DFT results

- monoclinic SrHS(OH) in P2₁/m: r2SCAN+rVV10 computed minimum vertical gap between the valence and conduction bands 4.12 eV
- tetragonal Cs₂AgAuC₄ in I4/mmm: DFT-HSE06 computed minimum vertical gap between the valence and conduction bands 3.18 eV, density ρ 4.17 g/cm3, energy relative to the most stable decomposition products 363 meV atom⁻¹
- tetragonal K₂AlCl₄F in P4/mmm: DFT-HSE06 computed minimum vertical gap between the valence and conduction bands 6.46 eV
- orthorhombic NaCaBN₂ in Cmcm: DFT-r2SCAN computed minimum vertical gap between the valence and conduction bands 2.62 eV
- triclinic PbBiO₂F in P1̄: DFT-HSE06 computed minimum vertical gap between the valence and conduction bands 3.19 eV
- Bi2PoS2 in P21/c: DFT-HSE06 computed minimum vertical gap between the valence and conduction bands 1.24 eV
- orthorhombic BeMnF₄ in Pnma: r2SCAN+U computed minimum vertical gap between the valence and conduction bands 4.78 eV
- triclinic La₃CI₅ in P1̄: DFT-HSE06 computed minimum vertical gap between the valence and conduction bands 0.67 eV, computed band gap including spin-orbit coupling 0.54 eV